RhPt₂Si (C2/m, No. 12) by MACE-MPA-0 (machine-learned potential) → bulk modulus K 215 GPa
Ni₅SiAs (P4/mmm, No. 123) by DFT (PBEsol) → bulk modulus K 206 GPa
InB₃P₄ (P-4m2, No. 115) by DFT (PBEsol) → bulk modulus K 130 GPa
Mg₂Ti₂Zr (I4/mmm, No. 139) by PET-OMAD-S (machine-learned potential) (remark: doubtful: it relaxed to a cell whose proportions differ from the given one's by over 8%) → bulk modulus K 63 GPa
GaAl2BSb4 (Pm) by DFT (PBEsol) → bulk modulus K 61 GPa
VCr₃ (Fm-3m, No. 225) by PET-OMAD-S (machine-learned potential) → bulk modulus K 229 GPa
Y₄OS₃ (Cmmm, No. 65) by DFT (PBEsol) → bulk modulus K 110 GPa
RbGeP (R3m, No. 160) by DFT (PBEsol) → bulk modulus K 38 GPa
Y4Rh3Pd (P4/mmm) by DFT (PBEsol) → bulk modulus K 115 GPa
NiPt₂Te₆ (R-3, No. 148) by r2SCAN meta-GGA → bulk modulus K 42 GPa
Ta₃TiC₂ (P-3m1, No. 164) by MACE-MPA-0 (machine-learned potential) → bulk modulus K 240 GPa
LaIrGa₃ (I4mm, No. 107) by MACE-MPA-0 (machine-learned potential) → bulk modulus K 75 GPa
Ba₃Mg₂CdO₆ (C2, No. 5) by MACE-MPA-0+D3(BJ) (machine-learned potential) → bulk modulus K 76 GPa
TiIrPtNi (Pmmm, No. 47) by HSE06 hybrid DFT (remark: doubtful: the cells may be in different spin or electronic states, so their differences needn't come from the stated change) → bulk modulus K 268 GPa
BaGa₂O₄ (Ama2, No. 40) by MACE-MPA-0 (machine-learned potential) → bulk modulus K 72 GPa
LaFClI (R3m, No. 160) by rVV10 → bulk modulus K 31 GPa